Computed values

We ran a thermal average over PBEsol's bands (fitted to HSE06's) on beta-gallium(II) sulfide and found that its conductivity effective mass of holes from the HSE06 band structure is 0.571 m_e.

When the cadmium beryllium selenide CdBe5Se6 in #8 (carriers: holes) is calculated with a thermal average over PBEsol's bands (fitted to HSE06's, with spin-orbit coupling), the conductivity effective mass of holes from the HSE06 band structure is 0.593 m_e.

We ran a thermal average over PBEsol's bands (fitted to HSE06's) on TmTh2Pt2AgSn3 in #156 (carriers: holes) and found that its conductivity effective mass of holes from the HSE06 band structure is 0.436 m_e.

When ordered In0.5Al0.5Te in #186 (carriers: holes) is calculated with a thermal average over PBEsol's bands (fitted to HSE06's, with spin-orbit coupling), the conductivity effective mass of holes from the HSE06 band structure is 0.345 m_e.